[HSE] Ni2Ge3O8 (#12): theoretical band gap = 4.05 eV
[r²SCAN] (100) zircon LuVO4 surface, 7.0 Å film: theoretical band gap = 3.46 eV; vs expt.: bulk LuVO4 (I41/amd): band gap 3.8 eV (single crystal)
[HSE] Zr3FeAl3Si2 (P-62m), (10-10) surface, 11.4 Å film: theoretical band gap = 0.00 eV
[GGA-PBEsol] Co2Pt2NiAl, film, in (110) orientation,, about 8 Å thick: theoretical band gap = 0.00 eV
[HSEsol] CaLa2Cu2O6 (I4/mmm), (101) surface, 7.4 Å film: theoretical band gap = 0.00 eV
[HSE] Ga7BIn4P8As4 (#42): theoretical band gap = 1.47 eV
[HSEsol] (110) CuBi3O6 surface (#10), 6.3 Å film: theoretical band gap = 1.92 eV
[HSE] Y2IrIn (P4/mmm): theoretical band gap = 0.00 eV